Computed values

Task: estimate the r²SCAN+rVV10 result for the etch step (*N)2(*NH)SiH + HCl(g) → (*N)(*NH)SiHCl + *NH (HCl breaking the Si-N back bond (to *N)) on β-Si3N4(0001) with 6.0 Si-H and 6.0 NH per nm² (1.50 nm² cell) (remark: charges from the smooth valence density).
Answer: net Bader charge on the atoms originating from the gas at the transition state -0.35 e and Σq_Bader (gas-derived atoms, products adsorbed) -0.33 e

Q: What does r²SCAN+rVV10 give for the etch step (*O)3SiF + H2O(g) → (*O)2SiF(OH) + *OH (H2O breaking the Si-O back bond; biaxially strained by -4%) on SiO2(101) surface in the α-cristobalite phase with a silanol number of 4.9 OH/nm² (single silanols) (1.50 nm² cell) (remark: charges from the smooth valence density)?
A: The net Bader charge on the atoms originating from the gas at the transition state is -0.06 e and the Σq_Bader (gas-derived atoms, products adsorbed) is -0.11 e.

Q: What does r²SCAN+rVV10 give for the reaction B(C2H5)3(g) → B(C2H5)2* + C2H5* (dissociative adsorption; B(C2H5)2 goes to the N atom and C2H5 to the Ga atom) at two bonded surface atoms (bare Ga and bare N) on GaN(11-20) (clean surface) (1.14 nm² cell) (remark: charges from the smooth valence density)?
A: The net Bader charge on the gas-derived atoms at the transition state is 0.21 e and the q_Bader of the atoms that came from the gas, with the products adsorbed is 0.39 e.